DFT results

- AgYSeTe (space group Cmm2), neutral missing Se atom, 32-atom cell, μi = μi(pure element): N12 (remark: doubtful: it includes the strain energy of another functional's geometry) ΔEf 2.72 eV
- Zn2Cu9Ge (space group P4/mmm), neutral Ge on the Cu site (site 3 of 4), 48-atom cell, μi = μi(pure element): HSE (remark: doubtful: it includes the strain energy of another functional's geometry) ΔEf 0.51 eV
- PtCoSe4, neutral missing Co atom in a sheet, 36-atom cell, μi = μi(pure element): LDA (remark: doubtful: it includes the strain energy of another functional's geometry) ΔEf 2.59 eV
- Cu2GeTe3 (space group Cc), neutral H interstitial, 36-atom cell, from the pure elements: PET-OMat-S (machine-learned potential) ΔEf 1.08 eV
- K2Sb2SeTe3 (space group P1), neutral Se on the Sb site (site 1 of 2), 32-atom cell, μi = μi(pure element): PET-OMat-S (machine-learned potential) ΔEf 1.02 eV
- BiAuCa (space group R-3m), neutral missing Bi atom, 24-atom cell, μi = μi(pure element): GGA-PBEsol ΔEf 1.65 eV
- ordered Sn0.5Ge0.25Si0.25 (space group I-42d), neutral Si on the Ge site, 32-atom cell, μi = μi(pure element): LAK (remark: doubtful: it includes the strain energy of another functional's geometry) ΔEf 0.23 eV
- Pb5Mg3S8 (space group Amm2), neutral missing Pb atom (site 2 of 4), 32-atom cell, μi = μi(pure element): PET-OMAD-S (machine-learned potential) ΔEf 1.60 eV